Within WC, the neutral H interstitial (H_i) in Zn2SiO4 phase II (28 atoms per supercell) (remark: doubtful) is found to have a net spin moment of the cell of 0.000 μB and a largest spin moment on one atom of 0.000 μB. Within GGA-PBEsol, the (0001) face of ilmenite-type MnNiO3 [R-3] (slab thickness = 13.7 Å) (remark: not the ground state; doubtful) is found to have a magnetic moment of 1.0 μB/atom.